## MgMnBr6 [P-31m, trigonal]
r2SCAN+U+rVV10 shifted to the HSE06 gap results
calculated E_onset − Eg: 0.29 eV
direct optical absorption onset E_onset at 10 μm⁻¹: 1.49 eV
direct contribution to the absorption coefficient at 589 nm: 32 per μm
η_max of an ideal 0.5 μm thick solar cell (direct transitions only): 24.5 %

## Fr2BaP2O6 [R-3m, rhombohedral]
DFT (r2SCAN) results
heat of formation: -2.58 eV per atom